Compound & Space group & Case & Theory & CBM depth below vacuum [eV] \\
\hline
NaNbO3 & R3c & (11-20) surface, 11.0 Å film & HSE06@PBE & 3.2 \\